- Cmcm TiSi2 (010)/R32 Ni3Se2 (01-12) interface: r²SCAN+rVV10 work of separation 2.20 J/m², shortest distance across 2.21 Å, contact potential -0.67 eV
- C2/m AlNbO4 (20-1)/P-3m1 La2O3 (01-11) interface: r²SCAN+rVV10 work of separation 0.88 J/m², shortest distance across 2.00 Å, interface dipole 1.10 eV
- Al(001) on B-ended ReB2(0001) (rhenium diboride structure): r²SCAN+rVV10 work of separation 2.14 J/m², work of adhesion (at most twice the metal's surface energy) 2.14 J/m², contact angle 38 degrees, spacing 1.78 Å
- Pmmn CuTe(001) on Fm-3m LiH(100): r²SCAN+rVV10 (remark: this method failed a lab check: work of separation) work of separation 0.24 J/m²
- P42/mnm TiO2 (100)/Fm-3m PbSe (100) interface: r²SCAN+rVV10 work of separation 0.32 J/m², shortest distance across 2.93 Å, interface dipole 0.47 eV
- Cmcm ZrSi2 (001)/P-3m1 MgBe2N2 (10-11) interface: r²SCAN+rVV10 (remark: this method failed a lab check: work of separation) work of separation 0.69 J/m²
- I-4 Cu2ZnSnS4(100) on I41/a CaMoO4(001): r²SCAN+rVV10 work of separation 0.42 J/m², shortest distance across 2.86 Å, interface dipole -0.01 eV
- F-43m CuBr (110)/P-4m2 InGaP2 (100) [zincblende (110)] interface, coincidence cell 3: r²SCAN+rVV10 work of separation 0.70 J/m², shortest distance across 2.14 Å, interface dipole 0.23 eV